First-principles data

According to r²SCAN, He at a vacancy trap on the Zr sublattice of zirconium nitride ZrN (Fm-3m, no. 225) (nearest neighbors of He: 6 N) has a d$_{min}$(He-N) of 2.40 angstrom and a distance from He to the nearest ideal Zr lattice site (vacant) of 0.00 angstrom.